{"formula": "ordered Hf0.25Zr0.75O2", "sg": "Pm", "xc": "PBEsol", "hole mass (harmonic mean over directions) [m_e]": 1.088, "shear modulus (Hill average) [GPa]": 101.2, "Young's modulus (Hill average) [GPa]": 267.4, "highest zone-centre vibration of the computed cell [cm⁻¹]": 681.0, "energy of mixing from HfO2 and ZrO2 in the Pnma structure [meV/atom]": 0.177, "Poisson's ratio (Hill average)": 0.320}
{"formula": "CsKSb2SSe3", "sg": "P1", "xc": "PBEsol", "remark": "doubtful", "hole mass (harmonic mean over directions) [m_e]": 3.431}
{"formula": "In2AlGaSe4", "sg": "C2", "xc": "r²SCAN", "hole mass (harmonic mean over directions) [m_e]": 0.460}
{"formula": "In3GaAl2As6", "sg": "P3m1", "xc": "MS-B86bl", "remark": "doubtful: the gap is so narrow that the bands may be inverted", "hole mass (harmonic mean over directions) [m_e]": 0.077}
{"formula": "InScB2N4", "sg": "I-42m", "xc": "TASK", "remark": "doubtful", "hole mass (harmonic mean over directions) [m_e]": 1.700}
{"formula": "SrCa2TeO6", "sg": "R-3", "xc": "HSE06", "remark": "doubtful", "hole mass (harmonic mean over directions) [m_e]": 2.711}
{"formula": "B5N2P2As", "sg": "I-4m2", "xc": "BLYP", "hole mass (harmonic mean over directions) [m_e]": 0.319}
{"formula": "ZnZrO3", "sg": "R-3", "xc": "LDA+U", "remark": "doubtful", "hole mass (harmonic mean over directions) [m_e]": 1.661}